Computed values

Task: estimate the GGA-PBEsol result for MoW4 [C2/m].
Answer: volume 15.6 Å³ per atom

Q: What does GGA-PBEsol give for AgIn4AlSe8 [P-42m]?
A: The volume is 27.3 Å³ per atom.